DFT results

Formula & System & Functional & Remark & Barrier height from the adsorbed reactant to the transition state [eV] \\
\hline
dissociation of adsorbed CH3CH into adsorbed CH3C and H on Ru(10-11) & - & rev-vdW-DF2 & this method missed its lab check & 0.06 \\
the reaction chain-C6* → CCCCC* + C* on Si-terminated NbSi2(10-12) & chain-C6: a chain of bare carbon atoms & optB88-vdW//rev-vdW-DF2 & the same calculation in rev-vdW-DF2 missed its lab check; the surface itself rearranges & 2.08 \\
dissociation of adsorbed CH3NHCH into adsorbed CH3NHC and H on Ni(111) & - & optB88-vdW//rev-vdW-DF2 & the same calculation in rev-vdW-DF2 missed its lab check & 0.23 \\
bond-breaking step that turns adsorbed CH3CH(C)CH3 into adsorbed CH3C(C)CH3 plus hydrogen adatom on Al/Ni-terminated NiAl(110) & - & RPBE//rev-vdW-DF2 & - & 0.90 \\